DD-PBE0 on HSE06 geometries predicts that C on O's site next to N on O's site in α-Al2O3 in R-3c (charge +2, spin 1/2, about C1 symmetry, nucleus: Al with 5 O at 1.86 to 2.00 Å and 1 N at 1.96 Å, 2.86 Å from the atom with the most spin) (remark: the sign means little, as η is near 1) has a quadrupole coupling eQVzz/h of ²⁷Al of -2.99 MHz.
PBEsol on HSE06 geometries gives C on N's site next to interstitial H in wurtzite AlN in P63mc (charge -1, spin 1/2, about Cs symmetry, nucleus: Al with 3 N at 1.90 to 1.92 Å and 1 C at 1.92 Å, 3.64 Å from the atom with the most spin) (remark: this charge is never the stable one) a quadrupole coupling eQVzz/h of ²⁷Al of -5.06 MHz and a net spin on the atom (in its Voronoi cell) of 0.062 electrons.